{"compound": "SrBe8Cd7Sn16P32", "space_group": "P-4", "system": "(1 1 2) slab", "method": "r²SCAN", "remark": "may be polar", "surface energy per unit area [J/m2]": 0.79}
{"compound": "Li8Nb2O9 (lithium niobium oxide)", "space_group": "P-1", "system": "(0 1 0) slab", "method": "r²SCAN", "surface energy per unit area [J/m2]": 0.99}
{"compound": "LuVO3 (lutetium vanadium oxide)", "space_group": "Pnma", "system": "(0 0 1) slab", "method": "r²SCAN+U", "surface energy per unit area [J/m2]": 1.73}
{"compound": "FeRhSb6 (iron rhodium antimonide)", "space_group": "C2/m", "system": "(1 0 -1) slab", "method": "r²SCAN+rVV10", "surface energy per unit area [J/m2]": 0.99}
{"compound": "Y4Co3Ga16", "space_group": "P4/mmm", "system": "(203) surface, no spin", "method": "r²SCAN", "surface energy per unit area [J/m2]": 1.37}
{"compound": "HfZr3O (hafnium zirconium oxide)", "space_group": "R-3", "system": "(0001) slab", "method": "r²SCAN", "surface energy per unit area [J/m2]": 1.90}
{"compound": "Ta2As4O15", "space_group": "P21", "system": "(1 0 0) slab", "method": "r²SCAN", "surface energy per unit area [J/m2]": 0.71}
{"compound": "intermetallic Sc2Ni3Ir", "space_group": "R-3m", "system": "(10-17) slab, spin-restricted", "method": "r²SCAN", "surface energy per unit area [J/m2]": 2.14}
{"compound": "Ni2Co3O8 (nickel cobalt oxide)", "space_group": "C2/m", "system": "(1 0 0) slab", "method": "r²SCAN", "surface energy per unit area [J/m2]": 1.05}
{"compound": "La2SnO5 (lanthanum tin oxide)", "space_group": "Pnma", "system": "(0 1 2) slab", "method": "r²SCAN", "surface energy per unit area [J/m2]": 1.01}
{"compound": "Tl2HfSe3", "space_group": "P21/m", "system": "(100) surface", "method": "r²SCAN+rVV10", "surface energy per unit area [J/m2]": 0.28}
{"compound": "intermetallic La2ZnBi4", "space_group": "P-4m2", "system": "(1 1 3) slab", "method": "r²SCAN+rVV10", "surface energy per unit area [J/m2]": 0.85}